DFT (r2SCAN) gives an In atom (neighbours O at 2.09, 2.10, 2.12, 2.17 and 2.50 Å; nearest metal In at 3.18 Å; 2.4 Å from the defect) at an O vacancy (charge +2; the missing O was bonded to 3 In and 1 Zn; nearest metals In at 2.1 Å, Zn at 2.2 Å, In at 2.4 Å, In at 2.9 Å and Ga at 3.0 Å) in glassy InGaZnO4 (remark: such values missed their lab check, which had only other elements; a learned potential made the glass) a C_Q(¹¹⁵In) of 391 MHz and an asymmetry ηQ of the quadrupole coupling tensor of 0.66.